DFT results

sX-LDA predicts that the (110) facet of Al2 Ir1 Rh1 [Fm-3m] (6.3 Å thick film) has a computed energy band gap of 0.0 eV.
PBEsol gives the (100) facet of Ag2 As1 Na1 O4 [I-42m] (9.9 Å thick film) a computed energy band gap of 0.6 eV.
MS2 gives BaSr2Cu3As3 [R32] a computed energy band gap of 0.0 eV.
HISS gives Al4 Rh5 Zr1 [P4/mmm] a computed energy band gap of 0.0 eV.
sX-LDA predicts that As3 Cd3 Pb1 Sb3 Sn2 [Cm] has a computed energy band gap of 0.0 eV.
HSE06 gives the (001) facet of Ag4 Cu5 [P-1] (5.8 Å thick film) a computed energy band gap of 0.0 eV.
HSE12s gives the (001) facet of C1 In2 Ti4 [I4_1/amd] (6.4 Å thick film) a computed energy band gap of 0.0 eV.
LDA predicts that the (100) facet of Ag1 Mo5 [P2/m] (10.7 Å thick film) has a computed energy band gap of 0.0 eV.
HSE06 predicts that Fe8Si [I4/mmm] has a computed energy band gap of 0.0 eV.
HISS gives the (100) surface of Ca2Ag [I4/mmm] (9.2 Å film) a computed energy band gap of 0.0 eV.
HSE06 gives the (010) facet of As1 Sb5 Y6 [C2/m] (12.8 Å thick film) a computed energy band gap of 0.0 eV.
r²SCAN gives the (100) facet of Ge1 Ni1 Zr4 [I422] (13.0 Å thick film) a computed energy band gap of 0.0 eV.
LDA predicts that the (110) surface of MnCu2In [Fm-3m] (8.6 Å film) has a computed energy band gap of 0.0 eV.
HSE06 gives the (110) surface of Ru4PdSi5 [P4/mmm] (4.1 Å film) a computed energy band gap of 0.0 eV.
PBEsol gives a film with its surfaces parallel to the (010) planes of B1 Pt2 (about 8 Å thick, with palladium in place of the outermost platinum) a computed energy band gap of 0.0 eV.
PBEsol predicts that the (10-10) surface of Ca2LaGa6 [P6/mmm] (6.4 Å film) has a computed energy band gap of 0.0 eV.